{"formula": "NbTaGe", "sg": "Fmmm, no. 69", "xc": "r2SCAN", "atomic volume [Å3/atom]": 16.9}
{"formula": "NiPt2Fe", "sg": "P4/mmm", "xc": "r2SCAN", "atomic volume [Å3/atom]": 13.5}
{"formula": "Ta2WSnSe8", "sg": "P3m1", "xc": "rVV10", "atomic volume [Å3/atom]": 23.5}
{"formula": "NaBC", "sg": "P63/mmc", "xc": "HSE06", "atomic volume [Å3/atom]": 9.5}